Computed values

| Formula | Symmetry | System | Method | Remark | Result |
|---|---|---|---|---|---|
| Al3Sc | Pm-3m | randomly placed Si atoms on Al sites, 12.0 per 100 lattice sites, or 16% of the Al sites, atoms at rest, averaged over directions | PBEsol + Kubo-Greenwood | - | ρ_0 20.2 uOhm cm; residual resistivity per unit defect concentration 1.7 μΩ cm per % of sites |
| Mo(110) (clean surface) | - | Br atom (bonded to Ti, and to 3 Mo of the surface; one of 2 alike) of intact adsorbed TiBr4, 0.89 nm⁻² coverage | RPBE ΔSCF on r²SCAN+rVV10 geometries | not checked against measurements; partly dissociated, with a bond stretched by over 18%; at best metastable, as a reacted form is lower | Br 3d5/2 binding energy shift relative to Br bonded to Ti in gas-phase TiBr₄ (work function of the adsorbate-free surface added) -1.55 eV |
| Pt(111) (clean surface) | - | Cl atom (bonded to 3 Pt of the surface) of the adsorbed product of the step TiCl4 → TiCl3* + Cl*, 0.94 nm⁻² coverage | PBEsol ΔSCF on r²SCAN+rVV10 geometries | its lab check passed, but had no case like this; the program warned about the relaxation's electronic state; the product may have lower forms | Cl 2p3/2 binding energy (referenced to the Fermi level, calibrated to one measured line) 198.56 eV |
| polar orthorhombic HfO₂ | #29 | Ti-vacancy pair (Ti(Hf)–V(O)), charge -2, spin 1, on the O site with 4 Hf at a mean 2.18 Å, about C1 symmetry, nucleus: O with 2 Hf at 2.04 Å and 1 Ti at 2.19 Å, 2.19 Å from the atom with the most spin | DD-PBE0 on HSE06 geometries | the electron may be partly the host's own | ¹⁷O hyperfine coupling (A_xx + A_yy + A_zz)/3 2.51 MHz; A_dip(¹⁷O) (A∥ = A_iso + 2A_dip) 0.35 MHz; spin-up minus spin-down electron count in the atom's Voronoi cell 0.028 electrons |
| uncovered Cu(111) surface | - | reaction F* + SiMe3* → SiMe3F (ligand's removal by a reducing agent's fragment; following SiMe3F → SiMe3* + F*; the grafted Si is bonded to three Cu of the surface), slab model with a 0.88 nm² lateral cell | r²SCAN+rVV10 | - | R(Si-F) in the transition-state geometry, new bond 2.00 Å; length of the shortest of 3 scissile Si–Cu bonds in the TS geometry 2.65 Å; length of the longest of 3 scissile Si–Cu bonds in the TS geometry 3.81 Å; length of the shortest of 3 scissile F–Cu bonds in the TS geometry 2.12 Å; length of the longest of 3 scissile F–Cu bonds in the TS geometry 3.04 Å; lower bound on ν‡ (imaginary mode, absolute value) 185 1/cm |
| gaseous ZnEt2(NCMe) | - | name: (acetonitrile)diethylzinc | G0W0@ωB97X-D3(BJ)//ωB97X-D3(BJ) | not checked against measurements | vertical ionization energy from occupied level 8 (counted from the HOMO, degenerate levels as one) 13.4 eV; vertical ionization energy from occupied level 9 (counted from the HOMO, degenerate levels as one) 13.7 eV; vertical ionization energy from occupied level 10 (counted from the HOMO, degenerate levels as one) 14.1 eV; vertical ionization energy from occupied level 11 (counted from the HOMO, degenerate levels as one) 14.2 eV; vertical ionization energy from occupied level 12 (counted from the HOMO, degenerate levels as one) 14.7 eV; vertical ionization energy from occupied level 13 (counted from the HOMO, degenerate levels as one) 15.4 eV |
| cyclo[CH(O)CHCHCHCH](ads) + O(ads) → cyclo[CCHCH(O)CHCH](ads) + OH(ads) on Ir(100) | - | - | RPBE//rev-vdW-DF2 | not checked against measurements | reaction energy with each species adsorbed separately 0.33 eV |
| reactant-side complex in the gas-phase protolytic ligand exchange NbBr₅ + HN(CH₃)₂ → Nb(N(CH₃)₂)Br₄ + HBr | - | 2S+1 = 1 | r²SCAN-D4//ωB97X-D3(BJ) | not checked against measurements | enthalpy relative to the separated reactants at 298 K -105.0 kJ mol⁻¹ |
| Hf₀.₅Zr₀.₅O₂ with the antipolar Pbca structure | - | in-plane cell vectors of the polar phase's (101) plane scaled by +1% biaxial strain, own orientation of lowest energy, one special quasi-random Hf₁₆Zr₁₆O₆₄ cell | r²SCAN+rVV10 | not checked against measurements | ΔE vs. polar Pca21 film -12.7 meV per formula unit |
| Ru | #194 | ordered alloy with phosphorus at a site fraction x = 1/16 on the ruthenium sublattice, neutral Ru15P cell of symmetry Pm | DFT (r2SCAN) | - | average lattice parameter a referred to the host unit cell 2.697 Å; c_avg (host-cell basis) 4.270 Å |
| wurtzite-phase Al₀.₈₆B₀.₁₄N (0001) layer between two grounded N-terminated TiN (111) contacts | - | thickness 8 cation planes, zigzag-ordered alloy, rock-salt TiN electrode strained to the film, single domain, plane 1 adjacent to the interface the polarization points away from | r²SCAN+rVV10 | not checked against measurements; an electrode reconstructed; an interface reacted | cation–anion polar displacement along the film normal in cation plane 7 0.56 Å; cation–anion polar displacement along the film normal in cation plane 8 0.59 Å |
| β-Ga₂O₃ | #12 | Hf-vacancy pair (Hf(Ga)–V(Ga)), charge 0, spin 1, on the Ga site with 4 O at a mean 1.84 Å and the Ga site with 4 O at a mean 1.84 Å, about C2h symmetry, nucleus: Ga with 4 O at 1.83 to 1.88 Å, 3.28 Å from the atom with the most spin, mean of 4 alike | DD-PBE0 on HSE06 geometries | the isotropic part lacks core polarization | Fermi contact term for ⁶⁹Ga -1.40 MHz; b(⁶⁹Ga) (axial hf term, A∥ = a + 2b) 0.20 MHz |
| MoN | #62 | Ge-on-Mo substitution (Ge(Mo)) | DFT (r2SCAN) | - | Bader charge on Ge 1.34 e; magnetic moment on the Ge atom 0 Bohr magnetons; Ω_rel 1.2 Å³; minimum Ge-N distance 2.07 Å; minimum Ge-Mo distance 2.67 Å |
| tetragonal (P42/nmc) HfO₂ with S on 1.56% of the anion sites | - | relaxed lattice, Hf₃₂O₆₃S simulation cell | r²SCAN+rVV10 | the tetragonal cell is distorted, and is tetragonal only on average; the cell is held, and may deform if free | effective polar phonon wavenumber 170 1/cm |
| amorphous indium-gallium oxide (1:5 In:Ga) | - | O atom (bonded to 2 In and 1 Ga; 2.92 Å from the defect) at an O vacancy holding one H (charge +1; as H on metal; the missing O was bonded to 1 In and 2 Ga; nearest metals Ga at 1.7 Å, Ga at 1.8 Å, In at 2.6 Å, Ga at 3.3 Å and In at 3.7 Å) | DFT (r2SCAN) | such values missed their lab check; a learned potential made the glass | C_Q (e²qQ/h) of ¹⁷O 4.82 MHz; η_Q 0.58 |
| interstitial H in amorphous In-W oxide (In:W = 5:1) | - | mean over sites | hybrid DFT (HSE06) | a learned potential made the glass; not checked against measurements; leaves out levels buried in the valence band, so may be too shallow | filled Kohn-Sham defect level relative to the conduction band minimum, charge -1, as a hydroxyl beside two trapped electrons -1.39 eV |